Calculated properties

We ran r2SCAN on LiCuAl2SeTe3 in P1 and found that its volume is 26.9 Å³ per atom. We ran r2SCAN on Mg2Cd4TeSSe4 in C2/m, No. 12 (under biaxial strain of -0.75% in the (001) plane) and found that its longest distance from Se to its first shell of neighbours is 2.898 Å and its strain normal to the (001) plane is 0.560 %. When MnIr3 in P4/mmm (+2.25% biaxial strain in the (110) plane, other dimensions held) is calculated with PET-OMat-S (machine-learned potential) (remark: not the ground state), the highest zone-centre vibration of the computed cell is 224.5 cm⁻¹, the energy relative to the unstrained cell is 25.84 meV/atom and the mean in-plane stress, positive in tension is 12.44 GPa. We ran PBEsol on L12 TiPd3 (ε = +3% along [111], all other strain components zero) (remark: without LO-TO splitting) and found that its top optical phonon is 219 cm⁻¹. We ran PBEsol on Pb2Zn5S5Te2 in R3m, No. 160 (in the Cd2Zn5S5Te2 lattice) (remark: without LO-TO splitting) and found that its top optical phonon is 371 cm⁻¹. We ran r2SCAN on Cu2CdSnS2Te2 in Fmm2, No. 42 (at a pressure of 2 GPa) and found that its lowest optical phonon at the zone centre (negative if imaginary) is 43.08 cm⁻¹. When B2 PtAl is calculated with PBEsol (remark: without LO-TO splitting), the top optical phonon is 224 cm⁻¹. We ran r2SCAN on Ca3Ga2As4 (calcium gallium arsenide) in C2/c, No. 15 and found that its volume is 24.3 Å³ per atom.